Computed values

Formula  Space group  Case  Method  Remark  Result
Cu2Sb-type manganese aluminum germanide  -  Cr_Mn, 1 in 8  DFT (PBEsol)  -  substitution energy 0.26 eV
MoMnFeAl  F-43m  (110) surface, 8.2 Å film  DFT (r2SCAN)  doubtful  vacuum work function 4.67 eV
rhombohedral Ag₂Br₆Mo  R-3, #148  sheet, 1 layer  DFT (r2SCAN)  doubtful: it includes the strain energy of another functional's geometry  formation energy -0.69 eV per atom
tetragonal Cu₆GeSe₈Ti  I-4m2, #119  neutral Cu_Se (next to 3 Cu and 1 Ge), 32-atom cell, from the pure elements  PET-OMAD-S (machine-learned potential)  -  E_f 2.28 eV
InGa2Al3Sb6  Cm  neutral H interstitial, 36-atom cell, from the pure elements  DFT (r2SCAN)  doubtful  E_f 1.48 eV
monoclinic Cd₆S₅Se  Cm, #8  neutral Va_Cd (site 3 of 6), 36-atom cell, from the pure elements  SevenNet-l3i5 (machine-learned potential)  -  E_f 2.88 eV
HfZrV4  F-43m  neutral V-on-Zr antisite, 24-atom cell, from the pure elements  DFT (LDA)  doubtful: it includes the strain energy of another functional's geometry  E_f 0.79 eV
Ca₂I₆Mn  -  sheet  DFT (LDA)  -  maximum local spin moment 4.302 Bohr magnetons
orthorhombic Au₃Ba₂Si  Pmm2, #25  neutral Oᵢ, 24-atom cell, from the pure elements  r2SCAN+rVV10  -  E_f -4.36 eV
Y2C3N6  P-1  Pd substituting for Y, 1 in 6  DFT (r2SCAN)  -  calculated width of the largest electronic gap close to EF 1.460 eV; calculated E_LUMO − E_HOMO 0.129 eV
SnZnSSe  P3m1  sheet, 1 layer  HISS  doubtful  CBM depth below vacuum 3.76 eV
ZnAl5  P2/m  -  r2SCAN+D3(BJ)-ATM  -  electronic DOS in a window of about ±0.4 eV centered on the Fermi energy 0.330 states/eV per atom
trigonal ordered Hf₀.₇₅Ti₀.₂₅Se₂  P-3m1, #164  -  N12  doubtful: it includes the strain energy of another functional's geometry  formation energy -1.18 eV per atom
tetragonal InIr₂Nb₂  P4/mbm, #127  Sn_In, 1 in 6  MACE-MPA-0 (machine-learned potential)  -  substitution energy -0.01 eV
rhombohedral BiKSeTe(11-20) slab  R3m, #160  8.7 Å film  DFT (LDA)  -  CBM depth below vacuum 3.22 eV
tetragonal Ca₂Cu₄Si₃Zn  P-4m2, #115  neutral Cu_Si (4-fold site), 30-atom cell, from the pure elements  N12  doubtful: it includes the strain energy of another functional's geometry  E_f 1.05 eV